Simulation summary

AlMe3 adsorbed on bare Ge(111), with adatoms and rest atoms (2×2) (coverage 0.60 per nm², intact) was studied in r²SCAN+rVV10 (remark: at best metastable, as a reacted form is lower in r2SCAN+rVV10), where its shortest bond from adsorbate Al to surface Ge equals 2.66 Å and its largest change in Al-C bond length on adsorption equals 0.030 Å.